Calculated properties

compound; symmetry; method; configurational energy relative to the ordered C2/m structure containing 42% unlike pairs [meV atom⁻¹]
InN4Sc3; Cmmm, no. 65; r2SCAN; 2.449